First-principles data

freestanding Hf0.5Zr0.5O2 membrane with (001) faces and 6 cation layers, derived from the monoclinic P21/c polymorph, Hf and Zr in alternate planes, in-plane lattice relaxed, with areas as cut, bare / HSE06 on r²SCAN+rVV10 geometries (remark: not checked against measurements; the film left that phase as it relaxed, and what it became depends on the search; the k-mesh can miss a band edge) / ionization energy averaged over both surfaces 9.09 eV / electron affinity averaged over both surfaces 3.12 eV / calculated VBM–CBM gap (counting any surface states) 5.97 eV